Calculated properties

An In atom occupying a Sn lattice site (InSn) (next to 6 Se) in ordered Sn₀.₅Ge₀.₅S₀.₇₅Se₁.₂₅ (space group P3m1) (1 in every 6 substituted) was studied in rMS-RPBEl (remark: doubtful: it includes the strain energy of another functional's geometry), where its substitution energy equals 0.38 eV.
Within r2SCAN meta-GGA, In₂Te₃ (space group R3̄c) is found to have a formation energy of -0.35 eV per atom. Measurements on In2Te3 (F-43m) find a formation enthalpy of -191.7 kJ/mol.